DFT results

Task: estimate the r2SCAN molecular dynamics result for the recoil ejection of AlF from the surface of pristine Al(111) after an uptake of 10.9 F atoms nm⁻² (recoil of 4.375 eV along the outward normal given to the entire AlF group with the ligands it shares with neighbours, 6 Al–Al and 1 F–Al surface bonds, Al 4.28 Å beneath the top atom, cell area 0.83 nm², 0 K, one trajectory).
Answer: restoring force on AlF at 220.71 fs 0.13 eV/Å, restoring force on AlF at 282.82 fs 0.06 eV/Å, restoring force on AlF at 351.47 fs 0.02 eV/Å and restoring force on AlF at 429.93 fs -0.01 eV/Å